compound	system	theory	remark	energy required to desorb the volatile reaction product [eV]
OH-terminated α-quartz SiO₂(0001) (geminal silanols, 9.7 OH/nm²)	etch step (*O)Si(OH)3 + H2O(g) → *OH + Si(OH)4(g) (H2O breaking the last Si-O back bond; once the site has reacted with 1 H2O), 1.44 nm² cell	rev-vdW-DF2//r2SCAN+rVV10	not checked against measurements; a better way to the gas may need less	1.39